Calculated properties

Crystal & Space group & Case & Method & Remark & Result \\
\hline
AlAs & - & substitutional Ti impurity at the Al site, charge +1, defect conc. 1E20 cm-3, w/o free-carrier scattering & HSE06 (partly with r²SCAN force constants) + T-matrix and Boltzmann transport & the same calculation in r2SCAN missed its lab check on dopants that give free carriers; the defect's scattering is probably a little low & lattice thermal conductivity at 300 K (with only the defect's force-constant change) 47.3 W/(m K) \\
clean (110) surface of tungsten & - & reaction [C11H19O2]* + Hf(NMe2)4 → NMe2* + [C11H19O2]Hf(NMe2)3* (Hf(NMe2)4 = tetrakis(dimethylamido)hafnium) at a full inhibitor layer of 2,2,6,6-tetramethyl-3,5-heptanedione (enol) (bound by Hthd → C11H19O2* + ½ H2; 1.3 per nm²), cell footprint 1.48 nm², gas pressure set to 10 Pa & transition-state theory on r²SCAN+rVV10 & not checked against measurements; from a constrained structure, not a true saddle; the final products' energy is unknown; with estimated vibrations & log10 of the net rate per site in s⁻¹, ignoring competing reactions (150 °C) -55.3; log10 of the net rate per site in s⁻¹, ignoring competing reactions (250 °C) -46.1; log10 of the net rate per site in s⁻¹, ignoring competing reactions (350 °C) -39.7 \\
P(ads) on the Rh (110) facet & - & 1.6 P atoms per nm², energetically preferred site & BEEF-vdW on rescaled rev-vdW-DF2 geometries & the same calculation in rev-vdW-DF2 missed its lab check on pure metals & adsorption energy (P taken from gaseous PH3 minus 3/2 H2, negative if exothermic) -2.42 eV \\
α-cristobalite SiO2(101) with 4.9 single silanols per nm² & - & C atom (in C12H29HfO4; bonded to H, O and 2 C; C-O 1.43 Å, C-C 1.52 Å; one of 3 alike) of reacted Hf(OiPr)4 (turned into C12H29HfO4 (with H from the slab, on O)), coverage 0.61 per nm² & r²SCAN on r²SCAN+rVV10 geometries & other products may be lower & Bader charge of C (ground state) 0.55 e; Bader charge of C (with the core hole, counting its charge) -0.54 e; adsorbate's gain of Bader electrons with the core hole (which overstates the charge transfer) 0.09; range of the initial-state C 1s shifts over the like atoms (highest less lowest) 0.20 eV \\
Lu2Zn17 & R-3m & r2SCAN structure & DFT-r2SCAN & - & ballistic conductance per area (across the (0001) plane) 0.396 ×10¹⁵ S/m²; ballistic conductance per area (across the (10-10) plane) 0.389 ×10¹⁵ S/m²; ballistic conductance per area (across the (11-20) plane) 0.385 ×10¹⁵ S/m²; ballistic conductance per area (across the (10-11) plane) 0.396 ×10¹⁵ S/m² \\
heavily arsenic-doped 3C-SiC (F-43m) with 0.926% carbon-site substitution (4.5×10²⁰ cm⁻³) & - & regularly spaced neutral dopants, constrained to the pristine r2SCAN cell, no SO coupling & LAK on r²SCAN geometries & not checked against measurements & dopant scattering potential for electrons (rms matrix element times cell volume, between states 1.44 Å⁻¹ apart and 0.00 eV from the band edge) 120 eV Å³ \\
clean (0001) surface of cobalt & - & reaction HfCl4 → HfCl3* + Cl* at a full inhibitor layer of (dimethylamino)trimethylsilane (bound by SiMe3(NMe2) → SiC5H14N* + ½ H2; 2.0 per nm²), less one molecule per cell,, 1.47 nm² supercell & optB88-vdW//r²SCAN+rVV10 & not checked against measurements & reaction energy (from the separated reactants to the adsorbed products) -2.26 eV \\
rutile SnO$_{2}$ & - & substitutional Mg impurity at the Sn site, charge +1, spin 3/2, about Cs symmetry, nucleus: Sn with 6 O at 2.01 to 2.16 Å, 2.16 Å from the atom with the most spin, mean of 2 alike & PBEsol on HSE06 geometries & a lower, rearranged state exists; the ground state is unsure; not a gapped ground state in this method; the isotropic part lacks core polarization & isotropic ¹¹⁹Sn hyperfine coupling a 64.3 MHz; axial ¹¹⁹Sn hyperfine coupling b (A∥ = a + 2b) 1.34 MHz \\
Mo(CO)6/β-Mo2N(001) (mixed Mo/N termination) & - & - & detailed balance with unit sticking on rev-vdW-DF2 & this method missed its lab check on binding energies & log10 of the desorption rate constant in s⁻¹ (200 °C) -17.8; log10 of the desorption rate constant in s⁻¹ (300 °C) -11.3; log10 of the desorption rate constant in s⁻¹ (400 °C) -6.7 \\
reaction Ru(cyclo[C(CH2)CHCHCHCH])(MeCp)* → Ru(MeCp)* + cyclo[C(CH2)CHCHCHCH]* on Ru(0001) & - & - & RPBE//rev-vdW-DF2 & - & activation barrier from the adsorbed reactant 0.11 eV \\
single gas-phase pair of neutral K and Cd atoms & - & zero of energy at infinitely separated atoms, lowest electronic state obtained & scalar-relativistic MP2 & not checked against measurements & interaction energy (2.2 Å apart) 2.860 eV; interaction energy (2.4 Å apart) 1.637 eV; interaction energy (2.6 Å apart) 0.912 eV; interaction energy (2.8 Å apart) 0.485 eV; interaction energy (3 Å apart) 0.239 eV; interaction energy (3.25 Å apart) 0.080 eV \\
bilayer ZrSe$_{2}$ in antiparallel alignment as it slides from the AbC AcB to the AbC BaC configuration & - & at 1 GPa vertical pressure, sites listed from the bottom up, capitals for anions & HSE06-D3(BJ) on r²SCAN+rVV10 geometries & not checked against measurements & change in the electrostatic potential step (vacuum above minus below) -128.5 mV; switchable 2D polarization (half the magnitude of the change in the vertical dipole per area) 0.569 pC/m \\